Crystal & System & Method & Remark & Result \\
\hline
(101) surface of α-cristobalite SiO$_{2}$ with 4.9 Q³ silanols/nm² & band of the O-H stretch of weakly hydrogen-bonded OH bonded to Si (2 modes per cell) at the reacting site before the step O-H* + Mo(NtBu)2(NMe2)2 → O-Mo(NtBu)2(NMe2)* + HNMe2, 1.6 nm² supercell & rev-vdW-DF2 & not checked against measurements & infrared intensity (per cell, field normal to the surface) 33 km/mol \\
initially clean TiN(100) with 2.8 F atoms added per nm² & recoil ejection of F from the surface, 6.479 eV F recoil perpendicular to and away from the surface, outermost site, 1 F–Ti surface bond, cell area 0.71 nm², 0 K, one run & r²SCAN molecular dynamics & the fragment may still share charge with the slab where its flight was stopped & rise of the F (at 6.9 fs) 0.54 Å; rise of the F (at 14.91 fs) 1.07 Å; rise of the F (at 22.7 fs) 1.51 Å; rise of the F (at 33.47 fs) 2.05 Å; rise of the F (at 45.47 fs) 2.58 Å \\
AlN(10-10), with one OH on each top Al and one H on each top N & reaction O-H* + MoO2Cl2 → O-MoO2Cl* + HCl (first ligand exchange), 0.93 nm² cell & r²SCAN+rVV10 & - & length of the new Mo-O bond in the product 1.84 Å \\
SiO$_{2}$/Si(001) interface & Si dangling bond (backed by three Si, a model of the Pb1 centre) with added NH2 near the interface, 0.7 Å from interface 2 on the Si side & HSE06 & one site in one model; shallow levels aren't counted; a lower structure may be missing & stable charge across the gap of Si 0.00 e \\
clean ($\bar{1}$11)-oriented monoclinic HfO$_{2}$ surface & Cl atom (bonded to Si, and to Hf of the surface; one of 2 alike) of intact adsorbed SiCl4, θ = 0.76 nm⁻² & r²SCAN ΔSCF on r²SCAN+rVV10 geometries & not checked against measurements; at best metastable, as a reacted form is lower & core-level Cl 2p3/2 binding-energy shift (relative to Cl bonded to Si in gaseous SiCl4) -2.27 eV; initial-state part of the Cl 2p3/2 shift (relative to Cl bonded to Si in gaseous SiCl4) -0.66 eV; final-state (screening) part of the Cl 2p3/2 shift (relative to Cl bonded to Si in gaseous SiCl4) -1.61 eV \\
amorphous In-Ga-Zn-O (In:Ga:Zn = 4:2:3) & Ga atom (bonded to 5 O; 4.00 Å from the defect) at interstitial H (charge -1; as a hydroxyl; nearest metals Zn at 2.3 Å, Ga at 2.3 Å, Zn at 2.6 Å, Zn at 2.7 Å and In at 2.7 Å) & LAK on r²SCAN geometries & such values missed their lab check; a learned potential made the glass; metals trap two of the electrons, and in HSE06 such forms are almost never as stable as charge +1 & quadrupole coupling C_Q of ⁷¹Ga 15.3 MHz \\
gas-phase reaction C6H5NH2 + Si(OCH3)(OSiH3)3 → CH3OH + Si(OSiH3)3(NHC6H5) & second reactant: a molecular model of a methoxy group; surface modeled: silica & ωB97M-V//ωB97X-D3(BJ) & - & Eckart tunneling factor at the highest transition state (100 °C) 1; Eckart tunneling factor at the highest transition state (200 °C) 1; Eckart tunneling factor at the highest transition state (300 °C) 1; Eckart tunneling factor at the highest transition state (400 °C) 1 \\
interstitial oxygen in low-density amorphous InGaZnO$_{4}$ (5.24 g/cm³) & site that at defect charge 0 hosts a peroxo group, with two O–In bonds of 2.15 and 2.43 Å from one O and two of 2.15 and 2.23 Å from the other & r2SCAN & a learned potential made the glass; not checked against measurements, and a related check on crystals missed; a single hole may be bound too weakly; one site in one model; includes a lasting rearrangement of the glass & effective correlation energy U -0.32 eV \\